DFT results

The point defect Cr(In) in cubic indium oxide (in its lowest form at each charge) was studied in HSE06 (remark: the supercell may bias an open shell's anisotropy; not checked against measurements), where its lowest principal value of the elastic dipole (positive if it expands the crystal) (charge 0) equals -9.4 eV, its middle principal value of the elastic dipole (positive if it expands the crystal) (charge 0) equals -9.4 eV and its highest principal value of the elastic dipole (positive if it expands the crystal) (charge 0) equals -8.2 eV.

a supported Pd_4 cluster on bare WC(0001), W-terminated (lowest form found, unreacted with the surface) was studied in r²SCAN+rVV10 (remark: this method missed its lab check; a larger cell may hold a lower, longer shape), where its binding energy per atom against isolated adatoms (positive if bound) equals 0.11 eV, its energy to detach one atom as an isolated adatom equals 0.16 eV, its binding energy per atom against free atoms (positive if bound) equals 4.97 eV and its energy to split into adsorbed clusters of 2 and 2 atoms equals 0.27 eV.